DFT results

| formula | functional | remark | result |
|---|---|---|---|
| a-Cu<sub>70</sub>Si<sub>12</sub>Zr<sub>18</sub> | r²SCAN | a learned potential made the glass; this method failed its lab check | total thermal conductivity at 100 K 2.04 W/mK; total thermal conductivity at 150 K 2.88 W/mK; total thermal conductivity at 200 K 3.66 W/mK; total thermal conductivity at 250 K 4.43 W/mK; total thermal conductivity at 400 K 6.71 W/mK; total thermal conductivity at 500 K 8.24 W/mK |
| a-Al<sub>12</sub>W<sub>68</sub>Y<sub>20</sub> | r²SCAN | a learned potential made the glass; the alloy has partly unmixed; this method failed its lab check | total thermal conductivity at 600 K 8.83 W/mK |
| a-Mo<sub>57</sub>W<sub>43</sub> | r²SCAN | a learned potential made the glass; some cells are partly ordered; this method failed its lab check | total thermal conductivity at 600 K 13.8 W/mK |
| a-B<sub>17</sub>Ni<sub>63</sub>W<sub>20</sub> | r²SCAN | a learned potential made the glass; this method failed its lab check | total thermal conductivity at 100 K 2.23 W/mK; total thermal conductivity at 150 K 3.20 W/mK; total thermal conductivity at 200 K 4.13 W/mK; total thermal conductivity at 250 K 5.03 W/mK; total thermal conductivity at 400 K 7.70 W/mK; total thermal conductivity at 500 K 9.47 W/mK |
| a-B<sub>10</sub>Ni<sub>25</sub>P<sub>25</sub>W<sub>40</sub> | r²SCAN | a learned potential made the glass; this method failed its lab check | total thermal conductivity at 600 K 7.73 W/mK |
| a-Al<sub>27</sub>Zr<sub>73</sub> | r²SCAN | a learned potential made the glass; this method failed its lab check | total thermal conductivity at 100 K 1.83 W/mK; total thermal conductivity at 150 K 2.58 W/mK; total thermal conductivity at 200 K 3.29 W/mK; total thermal conductivity at 250 K 4.00 W/mK; total thermal conductivity at 400 K 6.15 W/mK; total thermal conductivity at 500 K 7.61 W/mK |
| amorphous Zr79Nb21 | r²SCAN | a learned potential made the glass; some cells are partly ordered; this method failed its lab check | total thermal conductivity at 100 K 2.31 W/mK; total thermal conductivity at 150 K 3.27 W/mK; total thermal conductivity at 200 K 4.19 W/mK; total thermal conductivity at 250 K 5.11 W/mK; total thermal conductivity at 400 K 7.90 W/mK; total thermal conductivity at 500 K 9.78 W/mK |
| a-Ni<sub>38</sub>Zr<sub>62</sub> | r²SCAN | a learned potential made the glass; this method failed its lab check | total thermal conductivity at 600 K 9.43 W/mK |
| amorphous Zr73Si27 | r²SCAN | a learned potential made the glass; this method failed its lab check | total thermal conductivity at 600 K 8.72 W/mK |
| a-Cu<sub>20</sub>Nb<sub>15</sub>Ni<sub>20</sub>Ti<sub>30</sub>Zr<sub>15</sub> | r²SCAN | a learned potential made the glass; this method failed its lab check | total thermal conductivity at 100 K 2.00 W/mK; total thermal conductivity at 150 K 2.81 W/mK; total thermal conductivity at 200 K 3.56 W/mK; total thermal conductivity at 250 K 4.30 W/mK; total thermal conductivity at 400 K 6.50 W/mK; total thermal conductivity at 500 K 7.99 W/mK |
| a-B<sub>7</sub>Ca<sub>19</sub>P<sub>5</sub>Zr<sub>69</sub> | r²SCAN | a learned potential made the glass; the alloy has partly unmixed; this method failed its lab check | total thermal conductivity at 100 K 1.56 W/mK; total thermal conductivity at 150 K 2.18 W/mK; total thermal conductivity at 200 K 2.78 W/mK; total thermal conductivity at 250 K 3.37 W/mK; total thermal conductivity at 400 K 5.18 W/mK; total thermal conductivity at 500 K 6.41 W/mK |
| melt-quenched amorphous Cu<sub>27</sub>N<sub>22</sub>Ta<sub>51</sub> | r²SCAN | a learned potential made the glass; this method failed its lab check | total thermal conductivity at 100 K 1.55 W/mK; total thermal conductivity at 150 K 2.18 W/mK; total thermal conductivity at 200 K 2.78 W/mK; total thermal conductivity at 250 K 3.38 W/mK; total thermal conductivity at 400 K 5.20 W/mK; total thermal conductivity at 500 K 6.44 W/mK |
| a-Mo<sub>63</sub>Si<sub>37</sub> | r²SCAN | a learned potential made the glass; this method failed its lab check | total thermal conductivity at 600 K 9.58 W/mK |
| amorphous Zr78P22 | r²SCAN | a learned potential made the glass; this method failed its lab check | total thermal conductivity at 600 K 8.57 W/mK |
| a-Au<sub>15</sub>Ni<sub>44</sub>P<sub>25</sub>Pt<sub>16</sub> | r²SCAN | a learned potential made the glass; this method failed its lab check | total thermal conductivity at 100 K 1.76 W/mK; total thermal conductivity at 150 K 2.52 W/mK; total thermal conductivity at 200 K 3.26 W/mK; total thermal conductivity at 250 K 4.00 W/mK; total thermal conductivity at 400 K 6.25 W/mK; total thermal conductivity at 500 K 7.77 W/mK |
| a-W<sub>0.7</sub>Al<sub>0.3</sub> | r²SCAN | a learned potential made the glass; some cells are partly ordered; this method failed its lab check | total thermal conductivity at 600 K 8.82 W/mK |
| a-Cu<sub>41</sub>W<sub>59</sub> | r²SCAN | a learned potential made the glass; this method failed its lab check | total thermal conductivity at 100 K 2.04 W/mK; total thermal conductivity at 150 K 2.91 W/mK; total thermal conductivity at 200 K 3.75 W/mK; total thermal conductivity at 250 K 4.59 W/mK; total thermal conductivity at 400 K 7.12 W/mK; total thermal conductivity at 500 K 8.83 W/mK |
| a-Ni<sub>21</sub>Ta<sub>48</sub>Ti<sub>31</sub> | r²SCAN | a learned potential made the glass; this method failed its lab check | total thermal conductivity at 100 K 1.97 W/mK; total thermal conductivity at 150 K 2.80 W/mK; total thermal conductivity at 200 K 3.61 W/mK; total thermal conductivity at 250 K 4.41 W/mK; total thermal conductivity at 400 K 6.84 W/mK; total thermal conductivity at 500 K 8.48 W/mK |
| melt-quenched amorphous Mo<sub>57</sub>N<sub>24</sub>Zn<sub>19</sub> | r²SCAN | a learned potential made the glass; this method failed its lab check | total thermal conductivity at 100 K 1.76 W/mK; total thermal conductivity at 150 K 2.48 W/mK; total thermal conductivity at 200 K 3.15 W/mK; total thermal conductivity at 250 K 3.80 W/mK; total thermal conductivity at 400 K 5.72 W/mK; total thermal conductivity at 500 K 7.02 W/mK |
| a-Cu<sub>69</sub>Hf<sub>31</sub> | r²SCAN | a learned potential made the glass; this method failed its lab check | total thermal conductivity at 600 K 9.50 W/mK |
| melt-quenched amorphous Ir<sub>29</sub>N<sub>13</sub>Ni<sub>53</sub>Si<sub>5</sub> | r²SCAN | a learned potential made the glass; this method failed its lab check | total thermal conductivity at 600 K 12.1 W/mK |
| amorphous Zr66Ni34 | r²SCAN | a learned potential made the glass; this method failed its lab check | total thermal conductivity at 600 K 9.79 W/mK |
| melt-quenched amorphous N<sub>39</sub>Si<sub>5</sub>W<sub>56</sub> | r²SCAN | a learned potential made the glass; this method failed its lab check | total thermal conductivity at 600 K 5.91 W/mK |
| a-Cu<sub>33</sub>Ti<sub>28</sub>Zr<sub>39</sub> | r²SCAN | a learned potential made the glass; some cells are partly ordered; this method failed its lab check | total thermal conductivity at 600 K 9.57 W/mK |